AM05 predicts that Ca1 Co2 Ge2 (I4/mmm, no. 139) has a mean density of states in a window of roughly ±0.2 eV centred on EF of 0.490 states/eV per atom.
mBEEF predicts that Te2 Ti1 (P6_3mc, no. 186) has a mean density of states in a window of roughly ±0.2 eV centred on EF of 0.424 states/eV per atom.
r²SCAN predicts that C4 Mo1 V3 (P4/mmm, no. 123) has a mean density of states in a window of roughly ±0.2 eV centred on EF of 0.531 states/eV per atom, an isotropic shear modulus μ (Hill approximation) of 215.7 GPa, an isotropic Young's modulus in the Voigt–Reuss–Hill (VRH) scheme of 530.1 GPa, a c11 of 603.1 GPa, a c12 of 222.1 GPa and a c13 of 150.5 GPa.
PBEsol gives Au1 Ni6 Pt1 (P4/mmm, no. 123) (biaxial ε∥ = -1.5%, (001) plane) a mean density of states in a window of roughly ±0.2 eV centred on EF of 1.587 states/eV per atom, a spin polarization near the Fermi level of -71.36 %, a largest local spin magnetic moment μ_spin of 0.595 μ_B, an energy difference ΔE with respect to the unstrained lattice of 4.896 meV/atom and a mean biaxial stress (tension positive) of -4.270 GPa.
PBEsol gives As3 B2 In2 Sb1 (Fmm2, no. 42) (external pressure of 1 GPa) a mean density of states in a window of roughly ±0.2 eV centred on EF of 0.101 states/eV per atom.
HISS gives Au1 Co1 Cu1 Ni2 (P4mm, no. 99) (biaxial ε∥ = +0.8%, (001) plane) a mean density of states in a window of roughly ±0.2 eV centred on EF of 0.218 states/eV per atom, a spin polarization near the Fermi level of -6.89 % and a largest local spin magnetic moment μ_spin of 1.881 μ_B.
PBEsol predicts that SnGeSi4C4 (Cm) (at 6 GPa) has a mean density of states in a window of roughly ±0.2 eV centred on EF of 0.089 states/eV per atom.
PBEsol gives Ge1 Lu1 O6 Te1 (P312, no. 149) (in the LaGeTeO6 lattice) (remark: doubtful: the average over energy may be far from the value at the Fermi level itself, and can even change the other way) a mean density of states in a window of roughly ±0.2 eV centred on EF of 0.509 states/eV per atom.
PBEsol predicts that Co4 Nb1 Rh1 (F-43m, no. 216) (noncoplanar tetrahedral spin state) has a mean density of states in a window of roughly ±0.2 eV centred on EF of 2.278 states/eV per atom and a largest local spin magnetic moment μ_spin of 0.031 μ_B.
MS0 predicts that N1 Ti1 (P6_3/mmc, no. 194) (external pressure of 1.5 GPa) has a mean density of states in a window of roughly ±0.2 eV centred on EF of 0.348 states/eV per atom.
PBEsol predicts that Mo7 Nb1 (P4/mmm, no. 123) (+3.6% shear deformation between [100] and [001]) has a mean density of states in a window of roughly ±0.2 eV centred on EF of 0.544 states/eV per atom, an energy difference ΔE with respect to the unstrained lattice of 6.527 meV/atom and a shear stress of 3.725 GPa.
r²SCAN predicts that beta-WB (Cmcm, no. 63) (ε_[010] = -1.6%, uniaxial) has a mean density of states in a window of roughly ±0.2 eV centred on EF of 0.361 states/eV per atom, a mean Fermi velocity ⟨vF⟩ of 7.007 10⁵ m/s, an energy difference ΔE with respect to the unstrained lattice of 3.467 meV/atom and a stress along the uniaxial loading direction (positive for tension) of -7.212 GPa.
revTPSS gives La2 Pb1 Ru2 Si1 (P4mm, no. 99) a mean density of states in a window of roughly ±0.2 eV centred on EF of 0.861 states/eV per atom.
PBEsol gives C3 Cr1 Nb3 (R3m, no. 160) ((0001) biaxial strain, ε∥ = +1.5%, ε⊥ = 0) a mean density of states in a window of roughly ±0.2 eV centred on EF of 0.340 states/eV per atom, an energy difference ΔE with respect to the unstrained lattice of 10.52 meV/atom and a mean biaxial stress (tension positive) of 9.755 GPa.
r²SCAN+rVV10 predicts that quaternary Heusler CrFeCoGe (F-43m, no. 216) (biaxial ε∥ = -1.6%, (001) plane) has a mean density of states in a window of roughly ±0.2 eV centred on EF of 0.537 states/eV per atom, a mean Fermi velocity ⟨vF⟩ of 1.737 10⁵ m/s, a spin polarization near the Fermi level of 93.56 %, a largest local spin magnetic moment μ_spin of 2.014 μ_B, an orbital magnetic moment of the most magnetic element of -0.013 μ_B and an energy difference ΔE with respect to the unstrained lattice of 2.525 meV/atom.
MS2 predicts that Cu2 Ta1 (Fd-3m, no. 227) (biaxial ε∥ = +1.6%, (110) plane) has a mean density of states in a window of roughly ±0.2 eV centred on EF of 1.763 states/eV per atom.
OFR2 gives Bi1 Hg1 Li1 (Cmcm, no. 63) a mean density of states in a window of roughly ±0.2 eV centred on EF of 0.403 states/eV per atom.
PBEsol predicts that As4 Re1 Rh3 (Pm, no. 6) ((001) biaxial strain, ε∥ = +2%, ε⊥ = 0) has a mean density of states in a window of roughly ±0.2 eV centred on EF of 0.573 states/eV per atom, an energy difference ΔE with respect to the unstrained lattice of 15.87 meV/atom and a mean biaxial stress (tension positive) of 7.792 GPa.
r²SCAN predicts that Ta1 U2 (P6/mmm, no. 191) has a mean density of states in a window of roughly ±0.2 eV centred on EF of 1.370 states/eV per atom and a mean Fermi velocity ⟨vF⟩ of 2.250 10⁵ m/s.
rVV10+SOC gives CuGa2S4 (P-3m1) a mean density of states in a window of roughly ±0.2 eV centred on EF of 0.393 states/eV per atom.
HSE06 gives Al3 Mg1 (I4/mmm, no. 139) (in the VAl3 lattice) a mean density of states in a window of roughly ±0.2 eV centred on EF of 0.295 states/eV per atom and a mean Fermi velocity ⟨vF⟩ of 14.21 10⁵ m/s.
AM05 gives Bi1 C1 Zr6 (R-3, no. 148) a mean density of states in a window of roughly ±0.2 eV centred on EF of 0.739 states/eV per atom.
HSE06 predicts that Ge3 Mg3 Pd2 Ru1 (P-62m, no. 189) has a mean density of states in a window of roughly ±0.2 eV centred on EF of 0.354 states/eV per atom.
WC predicts that L12 NbRu3 (Pm-3m, no. 221) (ε_[110] = +1.2%, uniaxial) has a mean density of states in a window of roughly ±0.2 eV centred on EF of 1.151 states/eV per atom and a mean Fermi velocity ⟨vF⟩ of 4.651 10⁵ m/s.
HSE06 gives Fe1 Ir2 W1 (P4/mmm, no. 123) a mean density of states in a window of roughly ±0.2 eV centred on EF of 0.298 states/eV per atom, a mean Fermi velocity ⟨vF⟩ of 5.530 10⁵ m/s, an isotropic shear modulus μ (Hill approximation) of 237.5 GPa, an isotropic Young's modulus in the Voigt–Reuss–Hill (VRH) scheme of 585.4 GPa, a c11 of 587.5 GPa and a c12 of 247.5 GPa.
PBEsol gives Al3 Co3 Ni2 Ti2 (P4mm, no. 99) (in the Ti2Ru3Ni2Al3 lattice) a mean density of states in a window of roughly ±0.2 eV centred on EF of 0.756 states/eV per atom, a spin polarization near the Fermi level of 18.02 % and a largest local spin magnetic moment μ_spin of 1.043 μ_B.
LDA (VWN) gives Al3 Co1 W2 (R-3m, no. 166) (biaxial ε∥ = +1.5%, (0001) plane) a mean density of states in a window of roughly ±0.2 eV centred on EF of 0.308 states/eV per atom.
rVV10 predicts that Co1 Ru2 Sb1 (Fm-3m, no. 225) (biaxial ε∥ = +2%, (111) plane) has a mean density of states in a window of roughly ±0.2 eV centred on EF of 1.077 states/eV per atom, a mean Fermi velocity ⟨vF⟩ of 2.103 10⁵ m/s, a spin polarization near the Fermi level of -23.96 %, a largest local spin magnetic moment μ_spin of 1.815 μ_B, a MAE (positive for easy axis) of -0.047 meV/atom and a volumetric magnetocrystalline anisotropy Kmc (positive for easy axis, negative for easy plane) of -0.491 MJ/m³.
HISS predicts that TiNb2Sn (P42/mmc) has a mean density of states in a window of roughly ±0.2 eV centred on EF of 0.746 states/eV per atom.
optB86b-vdW predicts that As1 Te2 (R-3m, no. 166) (in the AsSe2 lattice) has a mean density of states in a window of roughly ±0.2 eV centred on EF of 0.517 states/eV per atom.
BEEF-vdW predicts that Pt5PdZn4 (P4/mmm) has a mean density of states in a window of roughly ±0.2 eV centred on EF of 0.442 states/eV per atom.
WC predicts that Hg2 Mg2 S5 Sn1 (R3m, no. 160) has a mean density of states in a window of roughly ±0.2 eV centred on EF of 0.136 states/eV per atom.